When a silicon vacancy near the interface of HfO₂/SiO₂ on Si₀.₇₅Ge₀.₂₅(001) coherently strained to Si (site 3.1 Å inside Si₀.₇₅Ge₀.₂₅ from interface 4, where the lower (001) face of Si₀.₇₅Ge₀.₂₅ meets SiO₂, with 2 Ge and 2 Si nearest neighbours) is calculated with r²SCAN (remark: one site in one model; shallow levels aren't counted; a nearby site is lower; a lower state of another sort isn't counted), the most stable defect charge state with the Fermi energy at the valence-band maximum of Si₀.₇₅Ge₀.₂₅ is 0.00 e and the q (EF at Si₀.₇₅Ge₀.₂₅ CBM) is -2 e. When V_Ge near the SiO₂/Si₀.₇₅Ge₀.₂₅(110) interface with Si₀.₇₅Ge₀.₂₅ coherently strained to Si (4.8 Å into Si₀.₇₅Ge₀.₂₅ from interface 1, local environment 1 Ge + 3 Si) is calculated with r²SCAN (remark: one site in one model; shallow levels aren't counted; a nearby site is lower; a lower state of another sort isn't counted; the carrier is trapped on other atoms nearby), the most stable defect charge state with the Fermi energy at the valence-band maximum of Si₀.₇₅Ge₀.₂₅ is 0.00 e and the q (EF at Si₀.₇₅Ge₀.₂₅ CBM) is -2 e. When W on Si's site near the interface of pseudomorphic Si0.75Ge0.25 on Si(001) (Si₀.₇₅Ge₀.₂₅ side of interface 1, depth 2.1 Å, 4 Si first neighbours) is calculated with r²SCAN (remark: one site in one model; shallow levels aren't counted), the most stable defect charge state with the Fermi energy at the valence-band maximum of Si₀.₇₅Ge₀.₂₅ is 0.00 e and the q (EF at Si₀.₇₅Ge₀.₂₅ CBM) is -1 e.